DFT results

formula & symmetry & case & theory & remark & result \\
\hline
(0001) face of wurtzite-structure ZnO after hydroxylation, carrying 5.6 OH bridges per nm² & - & surface Zn atom (bonded to 3 O, and to S of the adsorbate; 1.3 Å below the adsorbate-free surface's top heavy atom) beside intact adsorbed EtSH, areal coverage of 0.92 per square nanometer & PBEsol ΔSCF on r2SCAN+rVV10 geometries & its lab check passed, but had no case like this; the slab has an unscreened polarization field; the slab's own field lowers the top's lines by roughly 0.2 eV against the substrate's; at best metastable, as a reacted form is lower; a bond of the surface opens & ΔBE(Zn 2p3/2) vs. the substrate peak 0.37 eV \\
Pt on Si's site near the interface of SiO2 on Si(001) (model 3) & - & depth in Si = 3.4 Å, relative to interface 1 & TASK & one site in one model; one charge is only metastable & thermodynamic transition level ε(+1/0) relative to the Si valence band maximum -0.35 eV; thermodynamic transition level ε(-1/-2) relative to the Si valence band maximum 1.19 eV \\
hydroxylated monoclinic ZrO2(-111), with 4.5 bridging OH per nm² & - & C atom (bonded to 2 O and C) of intact adsorbed EtCOOH, coverage 0.75 per nm² & r2SCAN ΔSCF on r2SCAN+rVV10 geometries & not checked against measurements; at best metastable, as a reacted form is lower; a bond of the surface opens; less sure, as electrons probably drifted into a level that the hole pulls down & C 1s CLS vs. C bonded to 2 O and C in gas-phase propionic acid -1.38 eV; final-state (screening) part of the C 1s shift (relative to C bonded to 2 O and C in gaseous EtCOOH) -1.69 eV \\
ligand exchange Mo(N(CH$_3$)$_2$)4 + SiH$_2$I$_2$ → Mo(N(CH$_3$)$_2$)3I + SiH$_2$IN(CH$_3$)$_2$ in the gas phase & - & - & transition-state theory with Eckart tunneling on PBE0-D3(BJ)//ωB97X-D3(BJ) & not checked against measurements; part of the path wasn't followed, so the barrier may be higher; one step's saddle wasn't found in DFT; overstated, as the saddle lies below the reactants & decadic logarithm of the reaction rate constant in cm³ per molecule per second at 100 °C in the high-pressure limit -19.9; decadic logarithm of the reaction rate constant in cm³ per molecule per second at 200 °C in the high-pressure limit -19.3; decadic logarithm of the reaction rate constant in cm³ per molecule per second at 300 °C in the high-pressure limit -18.9; decadic logarithm of the reaction rate constant in cm³ per molecule per second at 400 °C in the high-pressure limit -18.5 \\
silicon-rich hydrogenated amorphous silicon nitride (SiN:H) with 13% H (modelled as Si52N56H16) & - & one Ar atom, at one cell's bottleneck, in a ring of 6 Si and 4 N atoms, centred 1.04 Å from the nearest atom of the undisturbed glass, closest contact Ar to Si 2.35 Å & rev-vdW-DF2 on r2SCAN+rVV10 geometries & not checked against measurements; the glass is a bond-switching model; bonds of the glass change & permeation barrier (highest point on the lowest-barrier path through the glass, relative to the free gas) 7.28 eV; migration barrier from the lowest-energy site to the highest saddle point on the most favorable path through the glass 7.42 eV \\
beta-Ga$_2$O$_3$ & C2/m, monoclinic & Rh-on-Ga substitution, charge +2, spin 1, on the Ga site with 6 O at a mean 2.00 Å, about Cs symmetry, nucleus: Rh with 6 O at 1.91 to 2.01 Å, part of the defect and with the most spin & PBEsol on HSE06 geometries & transition-metal guests' couplings missed their lab check; the orbital term is left out, and may be large & ¹⁰³Rh isotropic hyperfine coupling constant A$_{iso}$ 21.5 MHz; anisotropic ¹⁰³Rh hyperfine constant b (A∥ = a + 2b) -8.61 MHz \\
wurtzite AlN & - & Si-on-Al substitution adjacent to a Zr-on-Al substitution, charge +1, spin 1/2, about C1 symmetry, nucleus: Al with 4 N at 1.86 to 1.95 Å, 3.27 Å from the atom with the most spin & PBEsol on HSE06 geometries & the isotropic part lacks core polarization & isotropic ²⁷Al HFCC 15.3 MHz; ²⁷Al dipolar hyperfine coupling b (A$_∥$ = a$_{iso}$ + 2b) 1.50 MHz \\
tetragonal NbAl$_3$ & I4/mmm, tetragonal & H at an interstitial site adjacent to a vacant Nb site, Strukturbericht D0_22 & PBEsol + defect scattering theory & not checked against measurements; only the initial slope, as a whole at.% may add far less; may not be converged with the cell's size & average residual resistivity per at.% over crystal directions, dilute limit 68.3 μΩ cm per at.% \\